Relaxed structures from a DFT study of the gas-phase abstraction Mo((CH3)3CN)2(N(CH3)2)2 + OH → Mo((CH3)3CN)2(CH3NCH2)(N(CH3)2) + H2O

They can include metastable forms and fragments. Learned potentials proposed many of the starting structures.

The reactants' complex (12 C, 31 H, 1 Mo, 4 N and 1 O atoms, doublet), relaxed in ωB97X-D3(BJ):
49
pbc="F F F"
Mo -0.303 -0.937 -0.148
C -2.589 1.844 -2.122
H -2.76 2.839 -2.565
H -3.369 1.665 -1.365
H -2.702 1.085 -2.912
C -1.19 1.754 -1.494
C -0.115 2 -2.565
H 0.888 1.904 -2.124
H -0.202 1.257 -3.372
H -0.221 3.007 -3.001
C -1.047 2.78 -0.361
H -0.037 2.729 0.071
H -1.218 3.802 -0.735
H -1.774 2.578 0.442
N -0.991 0.425 -0.969
C 1.379 1.152 2.562
H 0.644 1.798 2.06
H 0.854 0.562 3.329
H 2.124 1.788 3.067
C 2.062 0.228 1.541
C 2.82 1.06 0.496
H 3.635 1.636 0.964
H 3.25 0.401 -0.274
H 2.133 1.759 -0.003
C 3.026 -0.73 2.258
H 3.51 -1.4 1.531
H 3.81 -0.172 2.795
H 2.479 -1.352 2.983
N 1.052 -0.549 0.865
C -0.029 -2.016 -2.919
H -0.778 -1.229 -3.09
H 0.699 -1.998 -3.754
H -0.556 -2.993 -2.97
N 0.635 -1.805 -1.652
C 1.745 -2.708 -1.443
H 1.421 -3.76 -1.291
H 2.424 -2.703 -2.318
H 2.315 -2.405 -0.554
C -3.053 -0.272 1.414
H -3.105 0.579 0.723
H -3.553 -1.127 0.922
H -3.575 -0.047 2.36
N -1.684 -0.651 1.614
C -1.415 -1.325 2.853
H -0.343 -1.541 2.938
H -1.97 -2.281 2.857
H -1.76 -0.723 3.713
O -1.394 -2.606 0.133
H -1.169 -3.304 -0.49
